crystal & symmetry & system & functional & remark & DOS near E$_{F}$ (about ±0.2 eV) [states/eV per atom] \\
\hline
WCrB & Immm & (100) surface, 4.6 Å film & HISS & - & 0.351 \\
La$_{2}$Pt$_{2}$In & P4/mbm & (100) surface, 7.8 Å film & DFT-PBEsol & doubtful & 0.677 \\